DFT results

La2MoO4(SeO3)2 in #2; r2SCAN meta-GGA; average QTAIM charge of La 2.30 e; average QTAIM charge of Mo 2.74 e; average QTAIM charge of Se 2.09 e; average QTAIM charge of O -1.15 e
CaSn2Sb2 in #63; r2SCAN+rVV10; interband ε_2 at 0.5 eV 104; interband ε_2 at 0.75 eV 80; interband ε_2 at 1 eV 59; interband ε_2 at 1.25 eV 49; interband ε_2 at 1.5 eV 40; interband ε_2 at 2 eV 32
La6AsSe3S2 in #12; r2SCAN+rVV10; partial DOS of La 5d states at E_F per eV and La atom 0.73; partial DOS of La 4f states at E_F per eV and La atom 0.16; partial DOS of As 4s states at E_F per eV and As atom 0.002; partial DOS of As 4p states at E_F per eV and As atom 0.072; partial DOS of Se 4p states at E_F per eV and Se atom 0.067; partial DOS of S 3p states at E_F per eV and S atom 0.048
Mg2Ga in #189; r2SCAN meta-GGA; K_0 51 GPa